DFT results

Q: What does HSE06 give for manganese on the gallium site in InGaZnO4 (indium gallium zinc oxide) (No. 10) (Ga and Zn ordered in rows, charge 0, spin 2, about Cs symmetry, nucleus: In with 6 O at 2.15 to 2.27 Å, 3.66 Å from the atom with the most spin)?
A: The ¹¹⁵In nuclear quadrupole coupling constant is 216 MHz, the EFG asymmetry parameter η is 0.54, the Voronoi atomic spin population ρ is 0.002 electrons, the PAW-sphere s spin population of the atom is 0.001 electrons and the integrated p spin density inside the atomic PAW sphere is 0.001 electrons.